Simulation summary

- A15 Zr3Au, neutral Zr vacancy, zirconium-rich, 32 atoms/cell: PET-OMat-S (machine-learned potential) formation energy 2.1 eV
- Na2LiF3 in P-3m1, neutral Li vacancy, 24-atom cell: PBE net spin moment of the cell 1 μB, largest spin moment on one atom 0.145 μB
- cubic MgO in Fm-3m, (001) surface plane, film 6.4 angstroms in thickness: HSE06 electron affinity 1.5 eV; vs experiment: MgO (Fm-3m): electron affinity 1 eV
- monoclinic Al2InGa3P6 in Cm: GFN1-xTB (tight binding) volume 23 Å³/atom
- Al4HfZrC5 in R3m, neutral Al vacancy (site 2 of 4), 33-atom cell, from the pure elements: PBE formation energy 6.1 eV
- monoclinic AlSe in C2/m, 2D slab, 1L: HSE06@PBE ionization energy 5.5 eV
- vacancy-ordered double perovskite Rb2SnCl6 in Fm-3m: MS2 (remark: doubtful: it includes the strain energy of another functional's geometry) formation energy -1.7 eV/atom; vs experiment: formation enthalpy -1529 kJ/mol, or -1.761 eV/atom (single crystal, 298 K)
- monoclinic Al6Sb5As in Pm, Te substitutional on Sb (site 2 of 5), 1 out of 10: PET-OMat-S (machine-learned potential) substitution energy -0.1 eV
- monoclinic InGa3As4 in Cm, Si substitutional on As (site 1 of 8), 1 out of 24: r²SCAN (remark: doubtful: it includes the strain energy of another functional's geometry) substitution energy 1.6 eV
- LiZnPTeSe3 in P1: PBEsol hole mass (harmonic mean over directions) 0.631 m_e, energy of mixing from LiZnPTe4 and LiZnPSe4 in the I-4 structure 4.049 meV/atom
- B2 AlPt, (110) surface plane, film 6.5 angstroms in thickness: PBEsol work function 4.8 eV
- trigonal WMo3N4 in P3m1, O substitutional on N (site 8 of 8), 12.5% O substitution: r²SCAN density of states within about 0.4 eV of the Fermi level 0.407 states/eV per atom
- tetragonal Y2CoGa8 in P4/mmm, neutral Ga vacancy (site 3 of 3), 33-atom supercell, elemental reference states: PBE formation energy 1.1 eV
- Ge3SiO8 in P2/m, neutral Si vacancy, 48-atom cell, from the pure elements: PBE formation energy 13.3 eV
- MnFe3 in Cmmm, (010) surface, 3.9 Å film: PBEsol (remark: doubtful) density of states within about 0.2 eV of the Fermi level 0.967 states/eV per atom, spin polarisation near the Fermi level -19.56 %, largest spin moment on one atom 2.492 μB
- Si5C3, 2D slab: LDA ionization energy 5.0 eV